Ge₄Se₃S in #2, P-for-Se substitution (P_Se), ordered compound, not a random alloy, Wyckoff site 2i, 3 × Ge at d_avg = 2.56 Å / DFT-HSE06 / nearest-neighbour P–Se distance, charge state +1 2.33 Å / off-centre displacement of the P atom at charge +1 0.84 Å / nearest-neighbour P–Ge distance, charge state -1 2.43 Å / off-centre displacement of the P atom at charge -1 0.10 Å